Within DFT (r2SCAN), a free-standing (100) nanofilm (thickness 0.73 nm) of PtAl (space group P2_13) (thickness: 6 atomic layers, both terminations: Al/Pt, cut 0.92 Å above the next Al/Pt layer, top-face adsorbate: O (ordered, 4.2 atoms/nm²), T: 300 K, current: in-plane <100> axis of lower conductance) (remark: not checked against measurements) is found to have a width-normalised ballistic conductance for a chemical potential shift of -0.2 eV of 3.13 G₀/nm, a width-normalised ballistic conductance for a chemical potential shift of -0.1 eV of 2.79 G₀/nm, a width-normalised ballistic conductance for a chemical potential shift of +0.1 eV of 2.38 G₀/nm and a width-normalised ballistic conductance for a chemical potential shift of +0.2 eV of 1.88 G₀/nm.
Within DFT (r2SCAN), a free-standing 0.83 nm thick (110) film of OsSi (space group Pm-3m) (4 atomic layers, 300 K, current along [001]) (remark: not checked against measurements) is found to have a width-normalised ballistic conductance for a chemical potential shift of -0.2 eV of 8.12 G₀/nm, a width-normalised ballistic conductance for a chemical potential shift of -0.1 eV of 7.85 G₀/nm, a width-normalised ballistic conductance for a chemical potential shift of +0.1 eV of 8.60 G₀/nm and a width-normalised ballistic conductance for a chemical potential shift of +0.2 eV of 8.35 G₀/nm.